Calculated properties

| compound | space group | case | functional | remark | result |
|---|---|---|---|---|---|
| PbRe₂ | I4/mmm, #139 | - | PBE | without LO-TO splitting | top zone-centre optical mode 213 1/cm |
| Ta2Nb3N5 | P-6m2 | -1.5% biaxial strain in the (0001) plane | PBE | - | minimum optical phonon frequency ω_min at the Γ point (imaginary modes negative) 92.28 1/cm |
| PNbS₄ | I-4, #82 | - | r2SCAN+D3(BJ) | - | mean atomic volume 24.4 Å3/atom |
| Zr2S3Se | P3m1 | - | PBE+D3(BJ) | - | C44 4.97 GPa; Poisson's ratio (Hill) 0.322 |
| Mo₂Si₅C₇ | R3m, #160 | - | SevenNet-l3i5 (machine-learned potential) | - | mean atomic volume 11.2 Å3/atom |
| In3AlSb2P2 | Amm2 | - | PBE | - | ΔE_f -0.17 eV per atom |
| PdPtSi₂ | Pmn2₁, #31 | +1.6% biaxial strain in the (100) plane | MACE-MPA-0 (machine-learned potential) | - | E_strained − E_unstrained 4.673 meV/atom; mean in-plane stress (negative in compression) 3.095 GPa |
| ZnPbSSe | P-6m2, #187 | - | rev-vdW-DF2 | - | calculated electronic band gap 0.00 eV |
| Ni3Ag3Sn2 | P-4m2 | - | WC | - | ΔE_f 0.02 eV per atom |
| Li6O2ClBr | P4/mmm | - | LDA | - | ΔE_f -2.00 eV per atom |
| Ruddlesden-Popper Sr3Mo2O7 | I4/mmm | +2% biaxial strain in the (001) plane | PET-OMAD-S (machine-learned potential) | - | mean atomic volume 13.5 Å3/atom |
| Al₅Y₃N₈ | Cmm2, #35 | - | TPSS | - | m_e* 0.41 m₀ |